[r2SCAN ΔSCF] amorphous Ga₂O₃ (a-Ga₂O₃), nearest metal to an H on metal at an O vacancy holding one H (charge +1) (remark: not checked against measurements; a learned potential made the glass; without the cell's charged background, about 0.2 eV higher per unit of positive charge; some sites include a lasting rearrangement of the glass): core-level Ga 2p binding-energy shift (relative to its element's mean in the defect-free film, mean over 24 sites where that is Ga) = 0.16 eV, core-level Ga 2p binding-energy shift (relative to its element's mean in the defect-free film, lowest of 24 sites where that is Ga) = -0.32 eV, core-level Ga 2p binding-energy shift (relative to its element's mean in the defect-free film, highest of 24 sites where that is Ga) = 0.62 eV, core-level Ga 2p binding-energy shift (relative to its element's mean in the defect-free film, mean over the 14 sites where it's bonded to 3 O and 1 H) = 0.12 eV, core-level Ga 2p binding-energy shift (relative to its element's mean in the defect-free film, mean over the 10 sites where it's bonded to 4 O and 1 H) = 0.21 eV
[r2SCAN ΔSCF] amorphous Ga-Zn oxide (Ga:Zn = 1:2), Ga atom (neighbours O at 1.79, 1.80, 1.85 and 1.87 Å; nearest metal Zn at 3.21 Å; 2.52 Å from the defect) at interstitial H (charge +1; as a hydroxyl; nearest metals Zn at 2.5 Å, Ga at 2.5 Å, Zn at 2.6 Å, Zn at 2.9 Å and Zn at 3.1 Å) (remark: not checked against measurements; a learned potential made the glass; without the cell's charged background, about 0.2 eV higher per unit of positive charge): core-level Ga 2p binding-energy shift (relative to its element's mean in the defect-free film) = 0.10 eV
[r2SCAN ΔSCF on HSE06 geometries] Al₀.₂₅Ga₀.₇₅N coherently grown on (0001)-oriented GaN, Ga atom (bonded to 3 N at 1.97 to 2.10 Å and 1 Ga at 2.67 Å; 1.8 Å from the defect's centre; 6.4 Å into the GaN from the interface at the Ga face (0001) of GaN) at an N vacancy (charge -1; 6.2 Å into the GaN from the interface at the N face (000-1) of GaN) in a stack (remark: atoms' shifts narrowly missed their lab check; one small model of the interface; the alloy is an ordered stand-in): core-level Ga 2p binding-energy shift (relative to the same atom without the defect) = -0.84 eV